Computed values

| crystal | symmetry | method | remark | ΔE_f [eV atom⁻¹] |
|---|---|---|---|---|
| LaCuTe | P-6m2, hexagonal | rev-vdW-DF2 | - | -0.8 |
| Ti3TaNb2Mo3Al3 | Cmm2 | BLYP | - | -0.3 |
| V4AuAlC2 | P-6m2, hexagonal | PET-OMat-S (machine-learned potential) | - | -0.5 |
| Hf3TiC2Si2 | P3m1 | PET-OMat-S (machine-learned potential) | - | -0.8 |
| Gd2La2O3N | Pm | r2SCAN meta-GGA | - | -2.8 |
| CsNaPdH2 | R3m, rhombohedral | N12 | - | 0.0 |
| MoRhP | P-62m, hexagonal | HSE06 hybrid DFT | doubtful: it includes the strain energy of another functional's geometry | -0.7 |
| NaCaP | F-43m, cubic | HSE06 hybrid DFT | doubtful: it includes the strain energy of another functional's geometry | -0.9 |
| ZrCuSi2 | P4/nmm, tetragonal | r2SCAN meta-GGA | - | -0.5 |
| Li4AgI5 | R3m, rhombohedral | vdW-DF-C09 | - | -1.3 |
| ordered AuBr0.5I0.5 | P42cm, tetragonal | MACE-MPA-0+D3(BJ) (machine-learned potential) | - | -0.2 |
| LuScIn | P4/nmm | DFT (PBEsol) | - | -0.3 |
| Sr2PtNi3 | R-3m, rhombohedral | DFT (PBEsol) | - | -0.2 |
| Fe3GaSb2 | P6/mmm, hexagonal | HSE06 hybrid DFT | - | 0.1 |
| TaPt | Cmcm, orthorhombic | OFR2 | doubtful: it includes the strain energy of another functional's geometry | -0.6 |
| Cd4SnS5 | I4/mmm, tetragonal | HSE06 hybrid DFT | - | -0.6 |